Computed values

BaAg2SnS4 (I222) | r2SCAN+rVV10 | ρ_calc: 5.03 g/cc | formation energy with respect to competing phases: -31 meV atom⁻¹ | E_coh per atom: 3.96 eV/atom; vs measured: density 5.003 g/cm³ (orthorhombic, single crystal, X-ray density)